r2SCAN run on titanium silicocarbide (Ti3SiC2) [P6_3/mmc], Ir hopping between interstitial positions (remark: not checked against measurements) finished: in-plane migration barrier, (001) plane = 0.64 eV, upper bound on the barrier to 3D long-range migration, Em = 9.76 eV, transition-state solution energy of Ir, highest saddle, vs. elemental bulk Ir = 0.59 eV